Simulation summary

compound	space group	system	theory	result
Mo4ScTa	F-43m	Hf at the Sc position (Hf_{Sc}), sublattice concentration 1/4	SCAN	DOS near E_F (about ±0.4 eV) 0.521 states/eV per atom
TaW(100) surface	C2/m	11.2 Å thick layer	MACE-MPA-0 (machine-learned potential)	specific surface energy 3.34 J/m2